crystal	space group	system	theory	result
Pt2InGa	Pmmn	-	r2SCAN	average volume per atom 18.4 Å³/atom
LiTaO3 (lithium metatantalate)	Pnna, No. 52	-	a learned potential, on slabs that it relaxed and DFT didn't	area-weighted surface energy of the Wulff shape (MLIP-relaxed slabs, no DFT relaxation) 1.03 J m-2; area fraction of the dominant facet family in the Wulff shape (MLIP-relaxed slabs, no DFT relaxation) 56 %; flatness of the equilibrium crystal shape from slabs relaxed with a machine-learning potential rather than DFT 1.04; elongation of the Wulff polyhedron based on surface slabs relaxed by a machine-learned force field instead of DFT 1.15; Wulff shape sphericity (MLIP-relaxed slabs, no DFT relaxation) 0.92
Nb2B	I4/mcm, No. 140	-	r2SCAN	incompressibility 230 GPa
Ag2HgSnSe2S2	C2	(110) surface	r2SCAN+rVV10	γ_surf 0.42 J m-2